| crystal | space group | system | method | remark | γ_surf [J m-2] |
|---|---|---|---|---|---|
| Ag₅Al₃(112̄0) | R3m | slab thickness = 7.3 Å | HSE06 | doubtful: it includes the strain energy of another functional's geometry | 0.90 |